AlSb [F-43m], Te on Sb's site, charge +1, no free-carrier scattering, 1e20 defects/cm³
functional: r2SCAN + T-matrix and Boltzmann transport
remark: this method missed its lab check on dopants that give free carriers; the defect's scattering is probably a little low
mean phonon-defect scattering rate at 0.5 THz (force-constant perturbation only): 0.0019 ns⁻¹
mean phonon-defect scattering rate at 1 THz (force-constant perturbation only): 0.037 ns⁻¹
mean phonon-defect scattering rate at 1.5 THz (force-constant perturbation only): 0.63 ns⁻¹
mean phonon-defect scattering rate at 2 THz (force-constant perturbation only): 3.6 ns⁻¹
mean phonon-defect scattering rate at 3 THz (force-constant perturbation only): 2.9 ns⁻¹

wurtzite GaN [P63mc], interstitial Co, net spin 3 μB at charge +2 and 2 μB at charge +1
functional: DD-r2SCAN + one-dimensional multiphonon theory with HSE06 coupling
remark: other routes probably dominate; such values missed their lab check badly, and real capture can be far faster
electron capture cross-section σn at room temperature via direct multiphonon emission, defect charge q = +2 before capture: 1.1e-23 cm²

the reaction MoH2Cp2* → MoH2(cyclo[CCHCHCHCH])(Cp)* + H* on Mo(110) precovered with 6.8 O per nm², 1.75 nm² cell
functional: rev-vdW-DF2
C–H distance in the transition state, breaking bond: 1.56 Å
imaginary frequency of the transition state (magnitude, rigid slab): 1091 cm⁻¹
net atomic Bader charges summed over the adsorbate in the transition state: -1.34 e

Pt(111) (clean surface), reaction Ru(tmm)(CO)3 → C7H5O3Ru* + H* (by C-H scission; Ru(tmm)(CO)3 = tricarbonyl(trimethylenemethane)ruthenium) at a full inhibitor layer of butanethiol (bound by BuSH → C4H9S* + ½ H2; 5.4 per nm²), less one molecule per cell,, 1.67 nm² supercell
functional: rev-vdW-DF2//r2SCAN+rVV10
remark: not checked against measurements; an unconfirmed saddle
saddle-point energy relative to the isolated reactants: 0.94 eV
reaction barrier from the adsorbed state: 1.45 eV
inhibitor-induced shift in transition-state energy (inhibited minus uninhibited surface, each at its best site): 3.26 eV

ZrO2 in the polar orthorhombic Pca2_1 structure with Y replacing 3.12% and Ga replacing 3.12% of the cations, charge-balanced by vacancies on 1.56% of the O sites, relaxed lattice parameters and positions (zero stress), one Zr30YGaO63 SQS, no configurational averaging
functional: r2SCAN+rVV10
mass density: 5.962 g/cc
effective frequency of the polar lattice vibrations: 292 cm⁻¹

YAl3N4 [Cm], H-for-N substitution, ordered alloy, 2a site coordinated by 2 Al and 2 Y at an average distance of 1.99 Å
functional: HSE06
remark: the host's gap may be too narrow
(2+/+) CTL above the VBM: 1.99 eV
(2+/+) CTL below the CBM: 1.75 eV
(+/0) CTL above the VBM: 2.42 eV
donor ionization energy (+/0): 1.32 eV

gas-phase reaction BCl2(NHtBu) → BCl2(NH2) + Me2C=CH2
functional: r2SCAN-D4//PBE0-D3(BJ)
remark: not checked against measurements
298 K reaction enthalpy: 61.0 kJ mol⁻¹

gas-phase dissociative electron attachment e⁻ + CoCp(CO)2 → Co(CO)2⁻ + Cp
functional: r2SCAN-D4//ωB97X-D3(BJ)
remark: not checked against measurements; the double hybrid and the other functionals disagree; a ground state's spin is unsure
thermochemical threshold Eth(0 K): 2.74 eV

gas-phase ligand exchange Pt(CH3)3Cp + BH3 → PtH(CH3)2Cp + BH2CH3
functional: transition-state theory with Eckart tunneling on ωB97M-V//ωB97X-D3(BJ)
remark: not checked against measurements
log10 per-collision reaction probability (HPL, 100 °C): -14.7
log10 per-collision reaction probability (HPL, 200 °C): -12.7
log10 per-collision reaction probability (HPL, 300 °C): -11.4
log10 per-collision reaction probability (HPL, 400 °C): -10.5

4H-SiC [P63mc], C on Si's site next to interstitial H, 4H polytype, charge 0, spin 1/2, on the hexagonal site of Si, about Cs symmetry, nucleus: Si with 4 C at 1.88 to 2.00 Å, 3.19 Å from the atom with the most spin
functional: PBEsol on HSE06 geometries
remark: the isotropic part lacks core polarization
isotropic hyperfine interaction with the ²⁹Si nucleus: -82.5 MHz
anisotropic HF interaction constant b for ²⁹Si (defined by A∥ = a + 2b): -6.08 MHz

gaseous Zr(MeCp), name: (methylcyclopentadienyl)zirconium
functional: PBE0-D3(BJ)//ωB97X-D3(BJ)
remark: the doublet is spin-contaminated, so the true gap may differ much; a ground state's spin is unsure
doublet–quartet electronic energy gap (ED − EQ): 0.24 eV

N on O's site in amorphous InGaZnO4 of low density (5.53 g/cm³), at an O site originally bonded to Zn at 1.98 Å, In at 2.15 Å, In at 2.40 Å, In at 2.40 Å
functional: r2SCAN
remark: a learned potential made the glass; not checked against measurements, and a related check on crystals missed; one site in one model
(+/-) CTL above the VBM: 1.12 eV

La3Ni2B2N3 [I4/mmm]
functional: r2SCAN
lattice constant a: 3.759 Å
length of lattice vector c: 19.905 Å
expt.: a = 3.712 Å (tetragonal)

gaseous IrCp
functional: ωB97M-V//ωB97X-D3(BJ)
remark: the singlet is spin-contaminated, so the true gap may be twice this; strong spin-orbit coupling is left out
ES − ET: 25.5 kJ mol⁻¹

GaMe3 adsorbed on Ge(100)-(2×1), with one H on each dimer atom, not dissociated, surface concentration 0.78E14 cm-2
functional: RPBE-D3//r2SCAN+rVV10
remark: not checked against measurements; at best metastable, as a reacted form is lower in r2SCAN+rVV10
E_slab+ads − E_slab − E_ads,free: -0.43 eV

dissociation of gaseous GeCl2(OH2) into GeCl2 and H2O
functional: CCSD(T)//ωB97X-D3(BJ)
remark: not checked against measurements
bond cleavage energy at 0 K: 0.49 eV